[r2SCAN meta-GGA] Sc₂TaB₂ (C2/c, #15): density of electronic states g(E) within roughly 0.4 eV on either side of the Fermi level = 0.686 states/eV per atom, modulus of rigidity (Hill average) = 57.12 GPa, E_Hill = 144.5 GPa, Poisson's ratio νH in the Hill approximation = 0.265, speed of sound (longitudinal, polycrystalline) = 5.479 km/s, transverse elastic wave velocity in the polycrystal = 3.099 km/s
[HISS] La₃Ni₇Cu₂ (C2/m, #12), silver substitutional on nickel (6-fold site), 1 in 21: density of electronic states g(E) within roughly 0.4 eV on either side of the Fermi level = 0.405 states/eV per atom
[HSE06 hybrid DFT] CsCeCuS₃ (Cmcm, #63): theoretical widest DOS gap near the Fermi level EF = 1.899 eV, theoretical HOMO-LUMO gap = 1.899 eV
[vdW-DF3-opt1] V3Ru (Cmcm), (001) surface, 8.4 Å film: electron work function = 4.8 eV
[PBEsol+SOC] La2AlSi (Amm2), (010) surface, 11.2 Å film: electron work function = 3.1 eV
[PBEsol+SOC] layered lithium niobite, calcium substitutional on niobium, 1 in 8 (remark: doubtful: the moment doesn't fit the electron count, so bands are partly filled on this k-mesh): total spin moment per cell = 1.719 Bohr magnetons, maximum site-projected spin moment = 0.302 Bohr magnetons, magnitude of the largest atomic orbital magnetic moment = 0.003 Bohr magnetons
[r2SCAN meta-GGA] LiMg₃Rh₄Zn₄ (Cm, #8): volume per atom = 14 Å³/atom
[r²SCAN+rVV10] α-tin monoselenide (Pnma, #62), two-dimensional (2D) nanosheet, 1 layer: mean distance to the closest neighbouring atom = 2.696 Å, thickness excluding van der Waals radii = 2.909 Å, a-axis lattice constant = 4.185 Å, cell length b = 4.463 Å
[GGA-PBEsol] SrRh6GeAs3 (P-6m2), Sb substituting for As, 1 in 9: substitution energy E_sub = 0.5 eV
[AM05] Heusler MnCu₂In, (110) face, 4.3 Å film: electron work function = 4.2 eV
[EAM (force field)] Pd₃Ni (P6₃/mmc, #194): volume per atom = 14 Å³/atom
[r2SCAN meta-GGA] TiW₂NbO₈ (Cmmm, #65), (100) face, 10.1 Å film: mean distance to the closest neighbouring atom = 1.932 Å, vertical distance between the film's topmost and bottommost nuclei = 9.271 Å, minimum interatomic distance = 1.846 Å
[r²SCAN+SOC] ordered Ba₀.₅Ca₀.₅F (R3̄m, #166), (101̄0) face, 3.8 Å film: E_surf = 0.5 J m-2
[HSE06 hybrid DFT] SrAl (Cmcm, #63): density of electronic states g(E) within roughly 0.4 eV on either side of the Fermi level = 0.615 states/eV per atom
[GGA-PBEsol] Pt₄CuGa (C2/m, #12), (100) face, 22.0 Å film: E_surf = 2.0 J m-2
[r2SCAN meta-GGA] Mg₃PdGa₂Al₃ (P31m, #157), neutral aluminum vacancy, 27-atom cell, from the pure elements: defect formation energy = 1.5 eV